Compound & System & Theory & Remark & Result \\
\hline
antipolar orthorhombic (Pbca) HfO2 with Sr on 6.25% of the cation sites and Ta on 12.5% of the cation sites & stress-free, one quasi-random Hf26Ta4Sr2O64 cell & r²SCAN+rVV10 & - & effective coordination number around Ta 6.5; average first-shell bond length of Ta 2.043 Å; effective coordination number around Hf 6.7; average first-shell bond length of Hf 2.133 Å; effective coordination number around Sr 6.8; average first-shell bond length of Sr 2.384 Å \\
Mg/Ta co-doped tetragonal HfO$_2$ (P42/nmc) with 3.12% Mg and 6.25% Ta on the cation sites & unstressed, disorder represented by a single Hf$_{29}$Ta$_2$MgO$_{64}$ quasirandom cell & r²SCAN+rVV10 & the tetragonal cell is distorted, and is tetragonal only on average & effective coordination number around Ta 5.3; average first-shell bond length of Ta 1.980 Å; effective coordination number around Hf 6.5; average first-shell bond length of Hf 2.130 Å; effective coordination number around Mg 5.5; average first-shell bond length of Mg 2.098 Å \\